{"formula": "orthorhombic K₂Au₃", "sg": "No. 71", "xc": "DFT (r2SCAN)", "closest Au–Au contact distance [Å]": 2.71, "K–Au nearest-neighbor distance [Å]": 3.36}
{"formula": "monoclinic CdPt(PO₄)₂", "sg": "No. 12", "xc": "DFT (r2SCAN)", "n(Cd 4d) per atom summed over filled states": 9.9, "occupied Cd 4d band center relative to the valence band maximum [eV]": -6.72, "n(Pt 5d) per atom summed over filled states": 7.6, "occupied Pt 5d band center relative to the valence band maximum [eV]": -3.88, "n(P 3p) per atom summed over filled states": 1.1, "occupied P 3p band center relative to the valence band maximum [eV]": -5.86}
{"formula": "monoclinic Na₃Pu₂TiS₆", "sg": "No. 12", "xc": "DFT (r2SCAN)", "Ti–S nearest-neighbor distance [Å]": 2.56, "Pu–S nearest-neighbor distance [Å]": 2.77, "Na–S nearest-neighbor distance [Å]": 2.85}
{"formula": "tetragonal ScPt₂", "sg": "No. 141", "xc": "DFT (r2SCAN)", "Vzz at the Sc nucleus [×10²¹ V/m²]": -1.31, "Sc quadrupolar asymmetry parameter ηQ": 0.30, "size of the Sc NMR quadrupolar coupling CQ [MHz]": 6.95, "highest-frequency Sc NQR line [MHz]": 1.48}
{"formula": "Hf2ZrS", "sg": "Cmcm", "xc": "DFT (r2SCAN)", "mean Bader charge on hafnium atoms [e]": 0.39, "mean Bader charge on zirconium atoms [e]": 0.91, "mean Bader charge on sulfur atoms [e]": -1.70}
{"formula": "triclinic Rb₂HgAcF₈", "sg": "No. 2", "xc": "r²SCAN shifted to the HSE06 gap", "refractive index for 589 nm light polarised at an angle of 43° to the b-axis": 1.51, "refractive index at 589 nm at 29° to the c axis": 1.75, "real part of the refractive index at 589 nm with the electric field 42° off the a axis": 1.78}
{"formula": "monoclinic Cu₂HgGeTe₃S", "sg": "No. 8", "xc": "r²SCAN+rVV10", "elastic modulus c46 [GPa]": -1.0}
{"formula": "orthorhombic Ca₇SiN₆", "sg": "No. 60", "xc": "r²SCAN shifted to the HSE06 gap", "direct optical absorption onset E_onset at 1 μm⁻¹ [eV]": 3.19, "theoretical blueshift of the absorption onset from the bandgap [eV]": 0.31, "direct optical absorption onset E_onset at 10 μm⁻¹ [eV]": 3.77, "direct absorption coefficient at 589 nm [per μm]": 0.00, "photovoltaic efficiency limit of a 0.5 μm film from direct optical transitions [%]": 3.4}
{"formula": "La2ZnSe", "sg": "Cmcm", "xc": "r²SCAN+rVV10", "density of electronic states at εF [per eV per atom]": 0.57}
{"formula": "KCaCo2Cl8", "sg": "P-1", "xc": "hybrid DFT (HSE06)", "theoretical energy gap [eV]": 0.4}
{"formula": "trigonal YCuZnP₂", "sg": "No. 156", "xc": "r²SCAN + SOC", "spin splitting of the valence band [meV]": 0.00, "linear-in-k valence-band spin-splitting parameter [eV Å]": 0.07, "conduction-electron spin splitting [meV]": 0.00}
{"formula": "tetragonal Ta₄Rh₅Sb₅", "sg": "No. 82", "xc": "DFT (r2SCAN)", "conduction-band effective mass [mₑ]": 0.73}